{"compound": "dissociative attachment process e + WClBr4 → Br⁻ + WClBr3 in the gas phase", "method": "B2GP-PLYP-D3(BJ)//ωB97X-D3(BJ)", "remark": "not checked against measurements", "0 K thermochemical threshold energy [eV]": -0.95}
{"compound": "elementary step NH3* → NH2* + H* on NH-covered Ir(111) with 7.8 preadsorbed NH per nm²", "system": "cell cross-section 1.03 nm^2", "method": "RPBE//rev-vdW-DF2", "remark": "the reactant is unbound in this method, so this means little", "E_TS − E_IS, with the adsorbed reactant as initial state [eV]": 1.25}
{"compound": "isolated neutral P–Rb atom pair", "system": "vs. E_cm, classical scattering on the repulsive part of V(r), lowest state found", "method": "scalar-relativistic PBE0", "remark": "not checked against measurements", "elastic momentum-transfer cross section Q_m at 100 eV [Å²]": 4.00, "elastic momentum-transfer cross section Q_m at 300 eV [Å²]": 2.31, "elastic momentum-transfer cross section Q_m at 1000 eV [Å²]": 1.09, "elastic momentum-transfer cross section Q_m at 3000 eV [Å²]": 0.512}
{"compound": "CHCHCCCH* dissociation into CHCHC* and CHC* on the Ni/Si-terminated NiSi(111) surface", "method": "harmonic transition-state theory on rev-vdW-DF2", "remark": "this method missed its lab check on barriers; no saddle was found on the path", "lg(k_fwd/s⁻¹) at 200 °C": -4.8, "lg(k_fwd/s⁻¹) at 300 °C": -1.4, "lg(k_fwd/s⁻¹) at 400 °C": 0.9, "base-10 logarithm of the per-site reverse rate constant in s⁻¹ at 300 °C and unit coverages": 2.6}
{"compound": "Ni-terminated δ-Ni2Si(100) with P substituted for one Ni atom 3.8 Å below the surface", "system": "lattice parameters b < a < c, P moves off the lattice site on relaxation", "method": "RPBE on rescaled rev-vdW-DF2 geometries", "remark": "the same calculation in rev-vdW-DF2 missed its lab check on pure metals; the clean slab may be magnetic", "P_Ni defect formation energy with chemical potentials from gas-phase PH3 minus 3/2 H2 for P and the ferromagnetic elemental solid for Ni [eV]": 1.07}
{"compound": "dimerized Si0.5Ge0.5(100) (2×1) precovered with one H per dimer atom and loaded with an additional 0.8 HCl per nm²", "system": "recoil ejection of SiH2 from the surface, 6.202 eV center-of-mass recoil of SiH2 along the outward normal, with its Si atom 1.84 Å below the highest atom and 2 Si-Si bonds to the substrate, cell area 1.22 nm², T = 0 K, one trajectory", "method": "r2SCAN molecular dynamics", "Δz(SiH2, t = 153.81 fs) [Å]": 3.51, "Δz(SiH2, t = 197.81 fs) [Å]": 4.02}
{"compound": "Al2Ca", "space_group": "Fd-3m", "system": "Al vacancy", "method": "r2SCAN + defect scattering theory", "remark": "not checked against measurements", "dρ_0/dc (c → 0) [μΩ cm per at.%]": 16.8}
{"compound": "amorphous Si3N4 slab terminated by NH2 (4.3 nm⁻²) and NH (4.3 nm⁻²)", "system": "F atom (bonded to Si; F-Si 1.62 Å) of intact adsorbed SiF4, θ = 0.86 nm⁻²", "method": "r2SCAN ΔSCF on r2SCAN+rVV10 geometries", "remark": "not checked against measurements; one small patch, and a learned potential made the glass; the surface is metastable, as it has a lower form; at best metastable, as a reacted form is lower", "F 1s core-level shift with respect to Si-bound F in gaseous SiF4 [eV]": -4.44, "F 1s XPS shift due to initial-state effects, relative to Si-bound F in SiF4 vapor [eV]": -3.19, "final-state relaxation contribution to the F 1s chemical shift from fluorine bonded to silicon in the free SiF4 molecule [eV]": -1.25}
{"compound": "vapor-phase conversion of CoCl2 into CoH2Cl2 via H2 oxidative addition", "method": "PW6B95-D3(BJ)//ωB97X-D3(BJ)", "remark": "the same calculation in ωB97M-V missed its lab check on transition metals' reaction enthalpies; a species has a lower, rearranged form; a species is a high-lying doublet, not what would really form", "reaction enthalpy ΔH_r (298 K) [kJ/mol]": 200.8}
{"compound": "low-cristobalite SiO2(101) with 4.9 single silanol groups per square nanometre", "system": "reaction O-AlMeCl* + H2O → O-AlCl(OH)* + CH4 (co-reactant's ligand exchange; following O-H* + AlMe2Cl → O-AlMeCl* + CH4; the grafted Al is bonded to one O and one OH of the surface), periodic surface cell, 1.63 nm²", "method": "rev-vdW-DF2//r2SCAN+rVV10", "remark": "r2SCAN+rVV10 missed its lab check on barriers", "energy barrier measured from the adsorbed state [eV]": 1.09, "transition-state energy relative to the separated reactants [eV]": 0.07, "reverse barrier from the adsorbed products [eV]": 1.58}
{"compound": "gaseous SbOF⁻", "system": "doublet, anion of: fluorooxoantimony", "method": "ωB97X-D3(BJ)", "internuclear separation R(Sb–O) [Å]": 1.840, "internuclear separation R(Sb–F) [Å]": 2.009, "θ_F-Sb-O [deg]": 103}
{"compound": "the gas-phase dissociative ionization e⁻ + BF2Cl → BF2 + Cl⁺ + 2 e⁻", "method": "r2SCAN-D4//ωB97X-D3(BJ)", "remark": "not checked against measurements", "0 K thermochemical threshold energy [eV]": 18.15}
{"compound": "GaN in the flat-layer P6_3/mmc-type hexagonal structure (planarity imposed), 8.33% of cation sites occupied by Dy", "system": "0 GPa, Ga44Dy4N48 quasirandom supercell, single configuration", "method": "r2SCAN+rVV10", "remark": "not checked against measurements", "energy difference from the wurtzite phase, E − E_wurtzite [meV per formula unit]": 419.5}
{"compound": "amorphous In-Ga-Zn-O (In:Ga:Zn = 1:3:2)", "system": "O atom (neighbours Ga at 1.85 Å (which has 4 O), Ga at 1.86 Å (4 O), In at 2.15 Å (5 O)), pristine, quenched model 3, 1 eV broadening, energies calibrated against the measured ZnO peak", "method": "LAK with a full core hole on r2SCAN geometries", "remark": "such values missed their lab check; a learned potential made the glass", "oxygen K-edge XAS onset (0.25 Mb cross-section threshold) [eV]": 532.74, "absorption-weighted mean photon energy ⟨E⟩ at the O K edge from 528 to 548 eV [eV]": 538.75, "photon energy of the 1st of 2 absorption maxima at the oxygen K edge [eV]": 535.2, "absorption peak position E_peak at the O K edge (peak 2 of 2) [eV]": 537.8}
{"compound": "Hf0.5Zr0.5O2:Co (9.38 cat%) in the monoclinic P21/c phase with compensating V_O on 4.69% of sites", "system": "0 GPa, Zr15Hf14Co3O61 quasirandom supercell, single configuration", "method": "r²SCAN", "remark": "not checked against measurements", "total energy difference with respect to the polar Pca2_1 polymorph [meV per formula unit]": -50.8}
{"compound": "hydroxylated monoclinic ZrO2(-111), with 4.5 bridging OH per nm²", "system": "surface Zr atom (bonded to 6 O, and to N of the adsorbate; 1.2 Å below the adsorbate-free surface's top heavy atom) beside the adsorbed product of the step O-Zr(NEtMe)3* + H2O → O-Zr(NEtMe)2(OH)* + HNEtMe (earlier: Zr(NEtMe)4 binds at O-H and loses NEtMe as HNEtMe), coverage 0.75 per nm²", "method": "PBEsol ΔSCF on r2SCAN+rVV10 geometries", "remark": "its lab check passed, but had no case like this; the product may have lower forms; less sure for a transition metal in a compound", "Zr 3d5/2 core-level shift with respect to the substrate line [eV]": 0.15}
{"compound": "magnesium oxide", "system": "Pt_Mg, ground-state configuration in each charge state", "method": "DD-r2SCAN", "remark": "the supercell may bias an open shell's anisotropy; not checked against measurements", "lowest (most negative or least positive) strain derivative of the formation energy among defect orientations, (001) biaxial tension, charge state +1, Fermi level at the valence band maximum [meV/%]": -124, "largest (most positive) strain derivative of the formation energy among defect orientations, (001) biaxial tension, charge state +1, Fermi level at the valence band maximum [meV/%]": 13, "strain derivative of the defect formation energy for uniaxial stress along [110] (tensile strain positive), charge state +1, E_F at the VBM, minimum over defect orientations [meV/%]": -58, "maximum strain derivative of the defect formation energy over orientations, uniaxial tension along [110], charge state +1, Fermi level at the VBM [meV/%]": 6}
{"compound": "loss of one H atom from adsorbed CHNH to the W(110) surface, leaving HCN* and H*", "method": "harmonic transition-state theory on r2SCAN+rVV10//rev-vdW-DF2", "remark": "the same calculation in rev-vdW-DF2 missed its lab check on barriers", "lg(k_fwd/s⁻¹) at 200 °C": 3.2, "lg(k_fwd/s⁻¹) at 300 °C": 4.9, "lg(k_fwd/s⁻¹) at 400 °C": 6.2, "base-10 logarithm of the per-site reverse rate constant in s⁻¹ at 300 °C and unit coverages": -3.9}
{"compound": "antipolar orthorhombic (Pbca) ZrO2 with Sn on 6.25% of the cation sites and uncompensated vacancies on 1.56% of the O sites", "system": "stress-free, one quasi-random Zr30Sn2O63 cell", "method": "r2SCAN+rVV10", "V/N_cation [Å³]": 33.67}
{"compound": "amorphous form of InGaZnO4", "system": "In atom (bonded to 6 O; 3.30 Å from the defect) at interstitial H (charge -1; as H on metal; nearest metals Zn at 1.7 Å, Ga at 1.9 Å, In at 3.0 Å, In at 3.3 Å and Zn at 3.4 Å)", "method": "r²SCAN", "remark": "such values missed their lab check, which had only other elements; a learned potential made the glass; usually not the lowest form at this charge", "nuclear quadrupole interaction constant C_Q(¹¹⁵In) [MHz]": -203, "EFG asymmetry parameter η": 0.14}
{"compound": "Σ55 (756)[11-2] symmetric tilt grain boundary in bcc Ta", "method": "r2SCAN + Landauer transport", "remark": "this method missed its lab check", "resistance-area product [fΩ m²]": 0.596, "mean electron reflectivity [%]": 50.6, "Landauer conductance divided by cross-sectional area [×10¹⁵ S/m²]": 0.8493}
{"compound": "model structure 2 for the SiO2-on-Si(001) system", "system": "O atom (bonded to 2 Si at 1.69 Å with an angle of 139°; 2.0 Å into the Si from the interface) in a stack", "method": "HSE06 ΔSCF", "remark": "atoms' shifts narrowly missed their lab check; one small model of the interface; includes this model's interface dipole", "oxygen 1s binding energy minus its average over the interior of the amorphous SiO2 layer [eV]": -1.46}
{"compound": "amorphous ternary oxide containing indium and gallium in a mole ratio of 1 to 1", "system": "O atom (bonded to 1 In and 2 Ga at 1.81 to 2.30 Å), pristine, quenched model 2", "method": "LAK on r2SCAN geometries", "remark": "such values missed their lab check; a learned potential made the glass", "oxygen-17 quadrupolar coupling C_Q [MHz]": 5.87}
{"compound": "Si(nPr)(OMe)3 adsorbed on TiN(111), with a full layer of O in the places of the next N", "system": "undissociated, 0.68 molecules/nm²", "method": "r2SCAN+rVV10", "remark": "an idealized termination; a bond of the surface opens", "shortest bond from adsorbate O to surface Ti [Å]": 2.16, "largest adsorption-induced change in Si-O bond length [Å]": 0.037, "largest adsorption-induced change in C-O bond length [Å]": 0.031, "largest adsorption-induced change in Si-C bond length [Å]": -0.021}
{"compound": "ScBr3···H pre-reaction complex for gas-phase abstraction leading to ScBr2 + HBr", "system": "doublet state", "method": "ωB97X-D3(BJ)", "interatomic distance R(Sc-Br) for the bond cleaved during the reaction [Å]": 2.50, "Sc–Br Mayer BO (bond cleaved in the reaction)": 0.84, "H-Br bond distance (bond that forms during the reaction) [Å]": 1.99, "H-Br MBO (bond formed on reaction)": 0.30}
{"compound": "CoSn-type NiIn", "method": "PBEsol", "remark": "not checked against measurements", "e-ph coupling constant": 0.177, "λ_tr along the a axis": 0.192, "transport electron-phonon coupling constant λ_tr along c": 0.182, "Allen-Dynes logarithmic average phonon frequency [meV]": 15.2}
{"compound": "pristine rhodium (111) substrate", "system": "surface Rh atom (bonded to 9 Rh, and to Ge and Cl of the adsorbate; 0.1 Å above the adsorbate-free surface's top heavy atom; one of 2 alike) beside reacted GeCl4 (split into Ge (on Rh) and 4 × Cl (on Rh)), θ = 1.01 nm⁻²", "method": "r2SCAN ΔSCF on r2SCAN+rVV10 geometries", "remark": "its lab check passed, but had no case like this; other products may be lower", "Rh 3d5/2 core-level binding energy relative to E_F (calibrated against one experimental peak) [eV]": 306.95, "Rh 3d5/2 core-level shift with respect to the substrate line [eV]": -0.27, "Rh 3d5/2 CLS in the initial-state approximation, relative to the substrate peak [eV]": -0.39, "final-state contribution to the Rh 3d5/2 core-level shift relative to the substrate peak [eV]": 0.12}
{"compound": "clean (110) surface of molybdenum", "system": "reaction MoO2Cl2 → MoO2Cl* + Cl* at a full inhibitor layer of benzotriazole (bound by benzotriazole → C6H5N3*; 2.0 per nm²), less one molecule per cell,, at a gas pressure of 10 Pa, in a 1.54 nm² simulation cell", "method": "transition-state theory on rev-vdW-DF2//r2SCAN+rVV10", "remark": "not checked against measurements; an upper limit; with estimated vibrations", "log10 of the reaction probability per surface collision at 400 °C": 0.0}
{"compound": "gas-phase reaction [ScEt3]2 → 2 ScEt3", "method": "a collision-limit estimate on PBE0-D3(BJ)", "remark": "not checked against measurements", "log10 of the upper limit to the high-pressure-limit rate constant (s⁻¹) at 200 °C": -1.7, "log10 of the upper limit to the high-pressure-limit rate constant (s⁻¹) at 300 °C": 2.0, "log10 of the upper limit to the high-pressure-limit rate constant (s⁻¹) at 400 °C": 4.7}
{"compound": "wurtzite GaN co-doped with Ca (8.33% of cation sites) and Ge (8.33% of cation sites)", "system": "0 GPa, Ga40Ca4Ge4N48 quasirandom supercell, single configuration", "method": "r2SCAN+rVV10", "remark": "not checked against measurements", "k_t² [%]": 2.0}
{"compound": "Ge-H cleavage by HF2⁻(aq) in GeH3-H", "system": "1 M etchant, +3 explicit H2O, direct reaction, no adduct formed", "method": "ωB97M-V/SMD//B3LYP-D4", "remark": "this method missed its lab check", "electronic energy ΔE of the prereaction complex referenced to the free reactants [kJ/mol]": -12.9, "electronic energy of the transition state relative to the separated reactants (Ge-F forms, Ge-H breaks and H transfer) [kJ/mol]": 87.6, "E_elec(PC) rel. to isolated reactants [kJ/mol]": -19.7}
{"compound": "bare Pt(111)", "system": "reaction MoCl5 → MoCl4* + Cl* at a full inhibitor layer of acetic acid (bound by AcOH → C2H3O2* + ½ H2; 7.2 per nm²), 1.67 nm² cell, gas at 10 Pa", "method": "transition-state theory on rev-vdW-DF2//r2SCAN+rVV10", "remark": "not checked against measurements; a surface atom is drawn up, over an unknown barrier; an inhibitor lifts off the surface, over an unknown barrier; an unconfirmed saddle; each molecule is taken to wait as the bound ion; includes a rearrangement of the surface; the adsorbed precursor is ionized, so this holds only at about one per cell; the inhibitors move aside, over an unknown barrier; with estimated vibrations", "Arrhenius activation energy E_a with the adsorbed state as initial state, T = 400 °C [eV]": 2.28, "log10 of the rate constant from the adsorbed state in s⁻¹ at 400 °C": -5.2, "log10 of forward reaction events per site per second at 400 °C, disregarding the reverse reaction": -10.2}